formula & system & functional & remark & result \\
\hline
InP (F-43m) with B on 6.25% of the In sites (1.2×10²¹ cm⁻³) & periodic array of neutral dopants, at the undoped r2SCAN+rVV10 lattice, no spin-orbit coupling & LAK on r2SCAN geometries & not checked against measurements & shift of the valence band edge on doping (aligned at the host's cores) 0.007 eV; spectral weight kept by the valence band edge 91 %; share of the valence band edge on B 0.7 %; shift of the conduction band edge on doping (aligned at the host's cores) -0.275 eV; spectral weight kept by the conduction band edge 90 %; share of the conduction band edge on B 3.8 % \\
2H-WSe2 (P63/mmc) substitutionally doped with chlorine to 5.0×10²⁰ cm⁻³ (1.56% of the selenium sites) & bulk layered compound, periodic impurities in the neutral charge state, lattice vectors from r2SCAN+rVV10 before doping, SOC off & TASK on r2SCAN+rVV10 geometries & not checked against measurements; its carriers are neither clearly free nor bound & shift of the valence band edge on doping (aligned at the host's cores) -0.023 eV; spectral weight kept by the valence band edge 99 %; share of the valence band edge on Cl 0.2 %; spin splitting of the valence band edge (minority minus majority) 0.021 eV; shift of the conduction band edge on doping (aligned at the host's cores) -0.054 eV; spectral weight kept by the conduction band edge 86 % \\
2H-MoS2:F (P63/mmc, 6.25% S-site substitution, [F] = 2.3×10²¹ cm⁻³) & bulk vdW solid, neutral dopant array, undoped-host lattice parameters from r2SCAN+rVV10, site point group m, SOC off & r2SCAN on r2SCAN+rVV10 geometries & not checked against measurements; another form is close in energy, and other methods may prefer it & shift of the valence band edge on doping (aligned at the host's cores) -0.044 eV; spectral weight kept by the valence band edge 95 %; share of the valence band edge on F 0.6 %; spin splitting of the valence band edge (minority minus majority) 0.044 eV; shift of the conduction band edge on doping (aligned at the host's cores) 0.001 eV; spectral weight kept by the conduction band edge 84 % \\
α-Ga2O3 (R-3c) with F on 2.08% of the O sites (1.3×10²¹ cm⁻³) & periodic array of neutral dopants, at the undoped r2SCAN lattice, no spin-orbit coupling & TASK on r2SCAN geometries & not checked against measurements & shift of the valence band edge on doping (aligned at the host's cores) -0.043 eV; spectral weight kept by the valence band edge 95 %; share of the valence band edge on F 0.1 %; shift of the conduction band edge on doping (aligned at the host's cores) -0.119 eV; spectral weight kept by the conduction band edge 99 %; share of the conduction band edge on F 0.5 % \\
heavily doped InAs (F-43m) with 1.56% substitution of As by N ([N] = 2.8×10²⁰ cm⁻³) & neutral dopants in a periodic supercell, lattice constants fixed at the undoped r2SCAN+rVV10 values, without SOC & LAK on r2SCAN geometries & not checked against measurements & shift of the valence band edge on doping (aligned at the host's cores) -0.011 eV; spectral weight kept by the valence band edge 97 %; share of the valence band edge on N 0.6 %; shift of the conduction band edge on doping (aligned at the host's cores) -0.223 eV; spectral weight kept by the conduction band edge 81 %; share of the conduction band edge on N 2.5 % \\
InSb (F-43m) with Mg on 6.25% of the In sites (9.0×10²⁰ cm⁻³) & periodic array of neutral dopants, at the undoped r2SCAN+rVV10 lattice, no spin-orbit coupling & TASK on r2SCAN geometries & not checked against measurements & shift of the valence band edge on doping (aligned at the host's cores) 0.046 eV; spectral weight kept by the valence band edge 99 %; share of the valence band edge on Mg 0.3 %; shift of the conduction band edge on doping (aligned at the host's cores) 0.234 eV; spectral weight kept by the conduction band edge 93 %; share of the conduction band edge on Mg 0.7 % \\
3C-SiC (space group F-43m) doped with 1.5×10²¹ cm⁻³ V occupying 3.12% of the Si sites & ordered doping, neutral -42m-symmetry centers, lattice parameters constrained to undoped r2SCAN values, excluding spin-orbit coupling & TASK on r2SCAN geometries & not checked against measurements; another form is close in energy, and other methods may prefer it & shift of the valence band edge on doping (aligned at the host's cores) -0.116 eV; spectral weight kept by the valence band edge 94 %; share of the valence band edge on V 2.5 %; spin splitting of the valence band edge (minority minus majority) 0.013 eV; shift of the conduction band edge on doping (aligned at the host's cores) -0.011 eV; spectral weight kept by the conduction band edge 88 % \\
MgZnO2 (Pmc2₁) with 6.25% In substitution for Mg (1.3×10²¹ cm⁻³) & atomically ordered alloy, neutral dopants on a regular lattice, r2SCAN cell of the dopant-free crystal, SOC off & HSE06 on r2SCAN geometries & not checked against measurements & shift of the valence band edge on doping (aligned at the host's cores) -0.045 eV; spectral weight kept by the valence band edge 98 %; share of the valence band edge on In 0.3 %; shift of the conduction band edge on doping (aligned at the host's cores) -0.440 eV; spectral weight kept by the conduction band edge 93 %; share of the conduction band edge on In 11 % \\
α-Ga2O3 (R-3c) with In on 1.56% of the Ga sites (6.5×10²⁰ cm⁻³) & periodic array of neutral dopants, at the undoped r2SCAN lattice, no spin-orbit coupling & LAK on r2SCAN geometries & not checked against measurements & shift of the valence band edge on doping (aligned at the host's cores) -0.002 eV; spectral weight kept by the valence band edge 99 %; share of the valence band edge on In 0.8 %; shift of the conduction band edge on doping (aligned at the host's cores) 0.004 eV; spectral weight kept by the conduction band edge 100 %; share of the conduction band edge on In 1.5 % \\
GaSb (F-43m) with Pb on 3.12% of the Ga sites (5.5×10²⁰ cm⁻³) & periodic array of neutral dopants, at the undoped r2SCAN+rVV10 lattice, no spin-orbit coupling & r2SCAN & not checked against measurements; its carriers are neither clearly free nor bound & shift of the valence band edge on doping (aligned at the host's cores) -0.012 eV; spectral weight kept by the valence band edge 99 %; share of the valence band edge on Pb 0.9 %; shift of the conduction band edge on doping (aligned at the host's cores) -0.061 eV; spectral weight kept by the conduction band edge 98 %; share of the conduction band edge on Pb 3.1 % \\
MgZnO2 (Pmc21) with Ta on 6.25% of the Zn sites (1.3×10²¹ cm⁻³) & ordered alloy, periodic array of neutral dopants, at the undoped r2SCAN lattice, site symmetry m, no spin-orbit coupling & r2SCAN & not checked against measurements; another form is close in energy, and other methods may prefer it; its carriers are neither clearly free nor bound & shift of the valence band edge on doping (aligned at the host's cores) -0.056 eV; spectral weight kept by the valence band edge 79 %; share of the valence band edge on Ta 0.1 % \\
Ta_Zn-doped Zn2SnO4 (P4122) at 12.5% site fraction, 3.1×10²¹ Ta/cm³ & neutral dopant in a periodic supercell, site coordinated by 6 O, undoped r2SCAN lattice parameters, site symmetry 1, without SOC & LAK on r2SCAN geometries & not checked against measurements; its carriers are neither clearly free nor bound & shift of the valence band edge on doping (aligned at the host's cores) -0.094 eV; spectral weight kept by the valence band edge 66 %; share of the valence band edge on Ta 0.6 %; spin splitting of the valence band edge (minority minus majority) 0.014 eV \\
Mn-doped SnO2 (P42/mnm, 4.17% of Sn sites substituted, 1.1×10²¹ cm⁻³) & neutral dopants arranged periodically, fixed undoped r2SCAN cell, without spin-orbit interaction & LAK on r2SCAN geometries & not checked against measurements & shift of the valence band edge on doping (aligned at the host's cores) 0.070 eV; spectral weight kept by the valence band edge 95 %; share of the valence band edge on Mn 0.0 %; spin splitting of the valence band edge (minority minus majority) 0.028 eV \\
cubic SrTiO3 (Pm-3m) doped with Ge on 6.25% of the Ti sites (1.0×10²¹ cm⁻³) & neutral dopants arranged periodically, fixed undoped r2SCAN cell, without spin-orbit interaction & LAK on r2SCAN geometries & not checked against measurements & shift of the valence band edge on doping (aligned at the host's cores) 0.015 eV; spectral weight kept by the valence band edge 100 %; share of the valence band edge on Ge 0.0 %; shift of the conduction band edge on doping (aligned at the host's cores) 0.042 eV; spectral weight kept by the conduction band edge 83 %; share of the conduction band edge on Ge 0.0 % \\
AlSb (F-43m) with Cd on 6.25% of the Al sites (1.1×10²¹ cm⁻³) & periodic array of neutral dopants, at the undoped r2SCAN+rVV10 lattice, no spin-orbit coupling & TASK on r2SCAN geometries & not checked against measurements & shift of the valence band edge on doping (aligned at the host's cores) 0.184 eV; spectral weight kept by the valence band edge 89 %; share of the valence band edge on Cd 3.6 %; shift of the conduction band edge on doping (aligned at the host's cores) 0.094 eV; spectral weight kept by the conduction band edge 97 %; share of the conduction band edge on Cd 2.3 % \\
ZnSe (F-43m) with N on 6.25% of the Se sites (1.4×10²¹ cm⁻³) & periodic array of neutral dopants, at the undoped r2SCAN lattice, no spin-orbit coupling & TASK on r2SCAN geometries & not checked against measurements & shift of the valence band edge on doping (aligned at the host's cores) 0.033 eV; spectral weight kept by the valence band edge 92 %; share of the valence band edge on N 5.7 %; shift of the conduction band edge on doping (aligned at the host's cores) -0.278 eV; spectral weight kept by the conduction band edge 91 %; share of the conduction band edge on N 5.2 % \\
SiGe (F-43m) with Se on 3.12% of the Si sites (7.3×10²⁰ cm⁻³) & ordered alloy, periodic array of neutral dopants, at the undoped r2SCAN lattice, site symmetry -43m, no spin-orbit coupling & LAK on r2SCAN geometries & not checked against measurements; its carriers are neither clearly free nor bound & shift of the valence band edge on doping (aligned at the host's cores) -0.093 eV; spectral weight kept by the valence band edge 97 %; share of the valence band edge on Se 2.0 % \\
anatase-phase TiO2 (space group I41/amd) with 0.781% of the O atoms replaced by Cl (4.6×10²⁰ cm⁻³) & neutral dopants repeated periodically, r2SCAN lattice constants of the undoped host, site symmetry m (Cs), SOC neglected & LAK on r2SCAN geometries & not checked against measurements; another form is close in energy, and other methods may prefer it & shift of the valence band edge on doping (aligned at the host's cores) -0.026 eV; spectral weight kept by the valence band edge 96 %; share of the valence band edge on Cl 0.3 %; shift of the conduction band edge on doping (aligned at the host's cores) 0.026 eV; spectral weight kept by the conduction band edge 97 %; share of the conduction band edge on Cl 0.0 % \\
2H-WS2 (P63/mmc) substitutionally doped with tellurium to 7.7×10²⁰ cm⁻³ (2.08% of the sulfur sites) & bulk layered compound, periodic impurities in the neutral charge state, lattice vectors from r2SCAN+rVV10 before doping, SOC off & r2SCAN on r2SCAN+rVV10 geometries & not checked against measurements & shift of the valence band edge on doping (aligned at the host's cores) 0.007 eV; spectral weight kept by the valence band edge 99 %; share of the valence band edge on Te 0.6 %; shift of the conduction band edge on doping (aligned at the host's cores) -0.027 eV; spectral weight kept by the conduction band edge 98 %; share of the conduction band edge on Te 2.0 % \\
SiGe (F-43m) with S on 6.25% of the Si sites (1.5×10²¹ cm⁻³) & ordered alloy, periodic array of neutral dopants, at the undoped r2SCAN lattice, site symmetry -43m, no spin-orbit coupling & TASK on r2SCAN geometries & not checked against measurements; another form is close in energy, and other methods may prefer it; its carriers are neither clearly free nor bound & shift of the valence band edge on doping (aligned at the host's cores) -0.213 eV; spectral weight kept by the valence band edge 91 %; share of the valence band edge on S 3.5 % \\
heavily doped AlP (F-43m) with 3.12% substitution of P by O ([O] = 7.6×10²⁰ cm⁻³) & ordered doping, neutral 3m-symmetry centers, lattice parameters constrained to undoped r2SCAN values, excluding spin-orbit coupling & r2SCAN & not checked against measurements & shift of the valence band edge on doping (aligned at the host's cores) -0.024 eV; spectral weight kept by the valence band edge 91 %; share of the valence band edge on O 0.5 %; spin splitting of the valence band edge (minority minus majority) 0.010 eV; shift of the conduction band edge on doping (aligned at the host's cores) 0.029 eV; spectral weight kept by the conduction band edge 86 % \\
heavily doped GaAs (F-43m) with 1.56% substitution of Ga by Tl ([Tl] = 3.4×10²⁰ cm⁻³) & neutral dopants arranged periodically, fixed undoped r2SCAN cell, without spin-orbit interaction & LAK on r2SCAN geometries & not checked against measurements & shift of the valence band edge on doping (aligned at the host's cores) 0.022 eV; spectral weight kept by the valence band edge 98 %; share of the valence band edge on Tl 1.1 %; shift of the conduction band edge on doping (aligned at the host's cores) -0.008 eV; spectral weight kept by the conduction band edge 100 %; share of the conduction band edge on Tl 1.3 % \\
3C-SiC (space group F-43m) doped with 1.5×10²¹ cm⁻³ S occupying 3.12% of the C sites & neutral dopants arranged periodically, fixed undoped r2SCAN cell, without spin-orbit interaction & TASK on r2SCAN geometries & not checked against measurements & shift of the valence band edge on doping (aligned at the host's cores) -0.117 eV; spectral weight kept by the valence band edge 99 %; share of the valence band edge on S 1.7 %; shift of the conduction band edge on doping (aligned at the host's cores) -0.242 eV; spectral weight kept by the conduction band edge 99 %; share of the conduction band edge on S 3.2 % \\
InP (F-43m) with C on 1.56% of the In sites (3.1×10²⁰ cm⁻³) & periodic array of neutral dopants, at the undoped r2SCAN+rVV10 lattice, site symmetry 3m, no spin-orbit coupling & LAK on r2SCAN geometries & not checked against measurements; another form is close in energy, and other methods may prefer it & shift of the valence band edge on doping (aligned at the host's cores) 0.002 eV; spectral weight kept by the valence band edge 80 %; share of the valence band edge on C 0.8 %; spin splitting of the valence band edge (minority minus majority) 0.023 eV \\